Simulation summary

Crystal	Case	Functional	Remark	Result
amorphous In-Ga-Zn-O (In:Ga:Zn = 2:1:1)	O atom (bonded to 2 In and 1 Zn; to 2 In and 2 Zn without the defect; 3.30 Å from the defect) at an O vacancy holding one H (charge -1; as H on metal; the missing O was bonded to 4 In; nearest metals In at 1.9 Å, In at 2.4 Å, In at 2.7 Å, In at 2.9 Å and In at 3.5 Å)	HSE06 on r2SCAN geometries	such values missed their lab check; a learned potential made the glass; it may ionize in a larger cell; metals trap two of the electrons, and in HSE06 such forms are almost never as stable as charge +1	quadrupole coupling C_Q of ¹⁷O 4.66 MHz
amorphous In2O3	O atom (bonded to 3 In; to 4 In without the defect; 3.58 Å from the defect) at an O vacancy holding one H (charge -1; as H on metal; the missing O was bonded to 3 In; nearest metals In at 1.8 Å, In at 1.9 Å, In at 2.2 Å, In at 3.5 Å and In at 3.5 Å)	r2SCAN meta-GGA	such values missed their lab check; a learned potential made the glass; it may ionize in a larger cell; metals trap two of the electrons, and in HSE06 such forms are almost never as stable as charge +1	quadrupole coupling C_Q of ¹⁷O 3.56 MHz; field-gradient asymmetry η 0.27
amorphous In-Ga-Zn-O (In:Ga:Zn = 1:1:4)	O atom (bonded to 1 Ga and 2 Zn; 3.13 Å from the defect) at interstitial H (charge -1; as H on metal; nearest metals Zn at 1.7 Å, Zn at 1.8 Å, Zn at 2.4 Å, Zn at 2.6 Å and Zn at 2.6 Å)	LAK on r2SCAN geometries	such values missed their lab check; a learned potential made the glass; usually not the lowest form at this charge	quadrupole coupling C_Q of ¹⁷O 4.48 MHz
amorphous In-Zn oxide (In:Zn = 2:1)	O atom (bonded to 4 In; 3.04 Å from the defect) (the lower in coupling of 2 such) at an O vacancy holding two H (charge +2; as one H on metal and a hydroxyl; the missing O was bonded to 4 In; nearest metals In at 2.1 Å, In at 2.2 Å, In at 2.7 Å, In at 3.1 Å and In at 3.5 Å)	LAK on r2SCAN geometries	such values missed their lab check; a learned potential made the glass	quadrupole coupling C_Q of ¹⁷O -2.30 MHz
low-density a-InGaZnO4 (ρ = 5.53 g/cm³)	O atom (of a hydroxyl; neighbours In at 2.13 Å (which has 4 O), In at 2.25 Å (6 O), In at 2.40 Å (6 O); H at 0.978 Å; 0.98 Å from the defect) at an O vacancy holding two H (charge +2; as one H on metal and a hydroxyl; the missing O was bonded to 2 In and 2 Zn; nearest metals In at 1.9 Å, In at 2.1 Å, Zn at 2.4 Å, Zn at 3.1 Å and Ga at 3.6 Å)	HSE06 on r2SCAN geometries	such values missed their lab check; a learned potential made the glass	quadrupole coupling C_Q of ¹⁷O -5.98 MHz; field-gradient asymmetry η 0.42
amorphous In-Ga-Zn-O (In:Ga:Zn = 4:2:3)	O atom (bonded to 3 In and 1 Ga; 3.48 Å from the defect) at an O vacancy (charge +2; the missing O was bonded to 3 In; nearest metals In at 2.3 Å, In at 2.4 Å, In at 2.7 Å, Ga at 3.0 Å and Zn at 3.1 Å)	HSE06 on r2SCAN geometries	such values missed their lab check; a learned potential made the glass; includes a lasting rearrangement of the glass; the sign means little, as η is near 1	quadrupole coupling C_Q of ¹⁷O 2.11 MHz
amorphous In-Ga-Zn oxide (In:Ga:Zn = 2:1:2)	O atom (bonded to 2 Ga and 1 Zn; 2.59 Å from the defect) at interstitial H (charge -1; as H on metal; nearest metals Zn at 1.6 Å, In at 2.1 Å, Zn at 2.5 Å, Ga at 2.5 Å and Zn at 3.2 Å)	LAK on r2SCAN geometries	such values missed their lab check; a learned potential made the glass; usually not the lowest form at this charge; includes a lasting rearrangement of the glass	quadrupole coupling C_Q of ¹⁷O 5.36 MHz
amorphous In-Ga-Zn-O (In:Ga:Zn = 1:1:2)	O atom (bonded to 4 Zn; 2.92 Å from the defect) at interstitial H (charge +1; as a hydroxyl; nearest metals Zn at 2.5 Å, Zn at 2.6 Å, In at 2.8 Å, Zn at 2.8 Å and Zn at 2.9 Å)	r2SCAN meta-GGA	such values missed their lab check; a learned potential made the glass	quadrupole coupling C_Q of ¹⁷O -0.90 MHz; field-gradient asymmetry η 0.82
amorphous In-Ga-Zn oxide (In:Ga:Zn = 2:2:1)	O atom (bonded to 3 In and 1 Ga at 1.87 to 2.25 Å), defect-free, quenched sample 1	HSE06 on r2SCAN geometries	such values missed their lab check; a learned potential made the glass	quadrupole coupling C_Q of ¹⁷O -2.65 MHz
Ga-Zn-O in the amorphous phase (Ga:Zn at. ratio 1:5)	O atom (bonded to 1 Ga and 3 Zn; 2.55 Å from the defect) at interstitial H (charge +1; as a hydroxyl; nearest metals Zn at 2.4 Å, Zn at 2.6 Å, Zn at 2.6 Å, Zn at 2.6 Å and Zn at 2.7 Å)	r2SCAN meta-GGA	such values missed their lab check; a learned potential made the glass	quadrupole coupling C_Q of ¹⁷O -3.08 MHz; field-gradient asymmetry η 0.45
In-Ga-O in the amorphous phase (In:Ga at. ratio 1:1)	O atom (bonded to 3 In and 1 Ga; 3.19 Å from the defect) at an O vacancy holding two H (charge +2; as one H on metal and a hydroxyl; the missing O was bonded to 1 In and 2 Ga; nearest metals In at 2.0 Å, Ga at 2.2 Å, Ga at 2.2 Å, Ga at 3.2 Å and In at 3.3 Å)	HSE06 on r2SCAN geometries	such values missed their lab check; a learned potential made the glass; the structure isn't a minimum in HSE06	quadrupole coupling C_Q of ¹⁷O -2.23 MHz
In-Ga-O in the amorphous phase (In:Ga at. ratio 1:2)	O atom (bonded to 2 In and 2 Ga; 3.21 Å from the defect) at interstitial H (charge -1; as a hydroxyl; nearest metals Ga at 2.3 Å, Ga at 2.5 Å, In at 2.7 Å, Ga at 2.9 Å and In at 3.1 Å)	LAK on r2SCAN geometries	such values missed their lab check; a learned potential made the glass; metals trap two of the electrons, and in HSE06 such forms are almost never as stable as charge +1	quadrupole coupling C_Q of ¹⁷O -1.04 MHz
Ga-Zn-O in the amorphous phase (Ga:Zn at. ratio 5:1)	O atom (bonded to 2 Ga and 1 Zn; 3.50 Å from the defect) at an O vacancy (charge 0; the missing O was bonded to 2 Ga and 1 Zn; nearest metals Ga at 1.6 Å, Ga at 1.8 Å, Zn at 2.5 Å, Ga at 3.0 Å and Ga at 3.3 Å)	r2SCAN meta-GGA	such values missed their lab check; a learned potential made the glass	quadrupole coupling C_Q of ¹⁷O 5.25 MHz; field-gradient asymmetry η 0.39
amorphous In-Ga oxide (In:Ga = 2:1)	O atom (bonded to 3 In at 2.05 to 2.15 Å), defect-free, quenched sample 2	HSE06 on r2SCAN geometries	such values missed their lab check; a learned potential made the glass	quadrupole coupling C_Q of ¹⁷O 4.62 MHz
amorphous In-Ga-Zn-O (In:Ga:Zn = 1:2:1)	O atom (bonded to 1 In and 2 Ga at 1.80 to 2.12 Å), pristine, quenched model 2	HSE06 on r2SCAN geometries	such values missed their lab check; a learned potential made the glass	quadrupole coupling C_Q of ¹⁷O 4.66 MHz
amorphous In-Zn oxide (In:Zn = 1:3)	O atom (bonded to 2 In and 2 Zn at 1.96 to 2.15 Å), defect-free, quenched sample 3	r2SCAN with semicore states	such values missed their lab check; a learned potential made the glass	quadrupole coupling C_Q of ¹⁷O 2.11 MHz
amorphous In-Ga-Zn oxide (In:Ga:Zn = 4:1:1)	O atom (bonded to 2 In and 1 Ga; 3.09 Å from the defect) at an O vacancy holding two H (charge +2; as one H on metal and a hydroxyl; the missing O was bonded to 2 In, 1 Ga and 1 Zn; nearest metals In at 1.6 Å, Ga at 2.4 Å, In at 2.5 Å, Zn at 2.8 Å and In at 3.7 Å)	r2SCAN meta-GGA	such values missed their lab check; a learned potential made the glass	quadrupole coupling C_Q of ¹⁷O 5.26 MHz; field-gradient asymmetry η 0.21
Ga-Zn-O in the amorphous phase (Ga:Zn at. ratio 2:1)	O atom (bonded to 3 Ga; 2.78 Å from the defect) at interstitial H (charge -1; as H on metal; nearest metals Ga at 1.6 Å, Ga at 1.9 Å, Ga at 2.6 Å, Zn at 2.7 Å and Zn at 3.2 Å)	r2SCAN meta-GGA	such values missed their lab check; a learned potential made the glass; usually not the lowest form at this charge	quadrupole coupling C_Q of ¹⁷O 5.92 MHz; field-gradient asymmetry η 0.27
amorphous In-Ga-Zn-O (In:Ga:Zn = 1:3:2)	O atom (bonded to 1 Ga and 3 Zn at 1.89 to 2.07 Å), pristine, quenched model 4	r2SCAN with semicore states	such values missed their lab check; a learned potential made the glass	quadrupole coupling C_Q of ¹⁷O -2.05 MHz
In-Ga-O in the amorphous phase (In:Ga at. ratio 3:1)	O atom (bonded to 3 In; 1.81 Å from the defect) at interstitial H (charge -1; as a hydroxyl; nearest metals In at 2.5 Å, In at 2.5 Å, In at 2.8 Å, In at 3.0 Å and In at 3.1 Å)	HSE06 on r2SCAN geometries	such values missed their lab check; a learned potential made the glass; it may ionize in a larger cell; metals trap two of the electrons, and in HSE06 such forms are almost never as stable as charge +1; includes a lasting rearrangement of the glass	quadrupole coupling C_Q of ¹⁷O 4.90 MHz
In-Zn-O in the amorphous phase (In:Zn at. ratio 1:5)	O atom (of a hydroxyl; neighbours Zn at 2.00 Å (which has 3 O), Zn at 2.01 Å (4 O), Zn at 2.02 Å (4 O); H at 1.021 Å; 1.02 Å from the defect) at interstitial H (charge -1; as a hydroxyl; nearest metals Zn at 2.4 Å, Zn at 2.5 Å, Zn at 2.5 Å, Zn at 2.6 Å and Zn at 2.7 Å)	r2SCAN meta-GGA	such values missed their lab check; a learned potential made the glass; metals trap two of the electrons, and in HSE06 such forms are almost never as stable as charge +1; includes a lasting rearrangement of the glass; the sign means little, as η is near 1	quadrupole coupling C_Q of ¹⁷O 3.30 MHz; field-gradient asymmetry η 0.72
amorphous In-Ga-Zn oxide (In:Ga:Zn = 1:3:6)	O atom (bonded to 1 In, 1 Ga and 1 Zn; 2.44 Å from the defect) at an O vacancy holding two H (charge +2; as one H on metal and a hydroxyl; the missing O was bonded to 1 In, 1 Ga and 1 Zn; nearest metals Ga at 2.1 Å, Zn at 2.5 Å, In at 2.7 Å, Zn at 3.3 Å and Ga at 3.5 Å)	r2SCAN meta-GGA	such values missed their lab check; a learned potential made the glass	quadrupole coupling C_Q of ¹⁷O 4.32 MHz; field-gradient asymmetry η 0.68
amorphous In-Ga-Zn-O (In:Ga:Zn = 1:4:1)	O atom (bonded to 1 Ga and 3 Zn; 3.51 Å from the defect) at an O vacancy holding one H (charge -1; as H on metal; the missing O was bonded to 3 Ga; nearest metals Ga at 1.8 Å, Ga at 2.0 Å, Ga at 2.3 Å, In at 2.8 Å and Ga at 2.9 Å)	HSE06 on r2SCAN geometries	such values missed their lab check; a learned potential made the glass; metals trap two of the electrons, and in HSE06 such forms are almost never as stable as charge +1; includes a lasting rearrangement of the glass	quadrupole coupling C_Q of ¹⁷O 3.56 MHz
amorphous In-Ga-Zn-O (In:Ga:Zn = 3:2:1)	O atom (bonded to 1 In and 2 Ga at 1.86 to 2.17 Å), pristine, quenched model 1	r2SCAN with semicore states	such values missed their lab check; a learned potential made the glass	quadrupole coupling C_Q of ¹⁷O 5.16 MHz
amorphous Ga2O3	O atom (bonded to 3 Ga; 2.46 Å from the defect) at an O vacancy (charge +2; the missing O was bonded to 3 Ga; nearest metals Ga at 2.1 Å, Ga at 2.4 Å, Ga at 3.0 Å, Ga at 3.2 Å and Ga at 3.5 Å)	r2SCAN meta-GGA	such values missed their lab check; a learned potential made the glass; the structure isn't a minimum in HSE06; includes a lasting rearrangement of the glass	quadrupole coupling C_Q of ¹⁷O 4.41 MHz; field-gradient asymmetry η 0.84
amorphous In-Ga-Zn-O (In:Ga:Zn = 2:1:3)	O atom (bonded to 1 In and 3 Zn; 3.16 Å from the defect) at interstitial H (charge -1; as H on metal; nearest metals Zn at 1.6 Å, Zn at 1.7 Å, In at 2.9 Å, In at 3.1 Å and Zn at 3.3 Å)	HSE06 on r2SCAN geometries	such values missed their lab check; a learned potential made the glass; usually not the lowest form at this charge	quadrupole coupling C_Q of ¹⁷O -1.44 MHz
Ga-Zn-O in the amorphous phase (Ga:Zn at. ratio 1:2)	O atom (bonded to 1 Ga and 3 Zn; 3.25 Å from the defect) at an O vacancy (charge 0; the missing O was bonded to 2 Ga and 1 Zn; nearest metals Ga at 1.6 Å, Ga at 1.6 Å, Zn at 2.9 Å, Zn at 3.4 Å and Zn at 3.4 Å)	HSE06 on r2SCAN geometries	such values missed their lab check; a learned potential made the glass; includes a lasting rearrangement of the glass	quadrupole coupling C_Q of ¹⁷O 3.23 MHz